Calculated properties

Calculations on Ir(i) in 4H-SiC (polytype: 4H, defect charge: 0, total spin: 1/2, approx. defect point group: C1) with PBEsol on HSE06 geometries yield a net spin magnetization summed over all C sites of 0.55 electrons, a net spin magnetization summed over all Ir sites of 0.22 electrons and a net spin magnetization summed over all Si sites of 0.24 electrons.

With r2SCAN on HSE06 geometries, we obtain for Ni(C) in C [Fd-3m] (q = +1, S = 1/2, approximately C_2v symmetry) a net spin magnetization summed over all C sites of 0.69 electrons and a net spin magnetization summed over all Ni sites of 0.31 electrons.